| Formula | Space group | Case | Functional | Remark | Result |
|---|---|---|---|---|---|
| PdCu3 | I4/mmm | (100)-oriented surface, film thickness 5.5 Å | BLYP | doubtful: the k-mesh, or the interpolation on it, may be too coarse | work function Φ 4.3 eV |
| Cd4HgS3Se2 | Imm2 | (100)-oriented surface, film thickness 8.4 Å | LDA | - | E_vac − E_CBM 4.4 eV |
| CaZn2Bi2 | P-3m1 | (11-20)-oriented surface, film thickness 9.1 Å | r2SCAN+SOC | - | ionization potential 3.6 eV |
| Ta2W2S7Te | P1 | neutral W vacancy (6-fold site), 24-atom cell | r2SCAN+D3(BJ) | doubtful: the cell, or its vacuum, may be too small for this result | mean radial shift ⟨Δr⟩ of the defect's first neighbours (negative if inward) 0.134 Å; maximum host-atom displacement Δr_max 0.629 Å |
| trigonal GeSb4Te7 | - | Pt dopant on a Ge site, 1/4 substitution | r2SCAN+rVV10 | - | substitution energy 0.3 eV |
| Nb4CrN5 | I4/m | (001)-oriented surface, film thickness 6.5 Å | r²SCAN | - | specific surface energy 1.6 J/m^2 |
| Rb2Li2Zn2Te3S | C2 | - | HSE06 | - | D_calc 4.258 g/cm^3; mean nearest-neighbor separation 2.770 Å; lattice parameter a 6.147 Å; unit-cell parameter b 15.06 Å; c-axis lattice parameter 6.154 Å; lattice parameter β (conventional cell) 91.02 deg |
| MgZn2Se3 | I-4m2 | - | PBEsol | - | computed widest band gap in the vicinity of the Fermi level 1.577 eV; computed gap between the highest occupied and lowest unoccupied levels 1.577 eV |
| Ag3GeS4 | Pmn2_1 | - | PBEsol | - | cell volume per atom 22 A^3/atom |
| Sn3Ge2 | C2 | In dopant on a Sn site (site 1 of 6), 1/18 substitution | PET-OMat-S (machine-learned potential) | - | substitution energy 0.2 eV |
| Cd8S5SeTe2 | Pmm2 | neutral antisite Se on the Te sublattice, relative to the pure elements, supercell of 32 atoms | PBEsol | - | ΔE_f -0.5 eV |
| Ba2Al7Ge | P-4m2 | neutral Ge vacancy defect, relative to the pure elements, supercell of 40 atoms | PET-MAD-S 1.6 (machine-learned potential) | - | ΔE_f 1.2 eV |
| pyroxene-type FeGeO3 | - | (001)-oriented surface, film thickness 7.5 Å | PBEsol+DMFT | - | maximum long-time d-shell magnetic moment in the paramagnetic phase 3.879 μB; largest unscreened (instantaneous) d-shell local moment 3.896 μB |
| Ti3Si5C8 | R3m | - | PET-MAD-S 1.6 (machine-learned potential) | doubtful: the cell is unstable against strain in DFT | Hill-averaged shear modulus G_H 115.2 GPa; Young's modulus (Voigt–Reuss–Hill average) 287.1 GPa; elastic modulus C11 390.4 GPa; elastic modulus C12 99.57 GPa; elastic modulus C13 72.96 GPa; elastic modulus C33 425.1 GPa |
| Pd2CuIn | I4/mmm | (100)-oriented surface, film thickness 6.1 Å | HSE06 | doubtful | work function Φ 4.3 eV |
| Sc5RuAu4 | P4/mmm | - | WC | - | near-Fermi-level density of states (DOS, window half-width ≈ 0.4 eV) 0.732 states/eV per atom |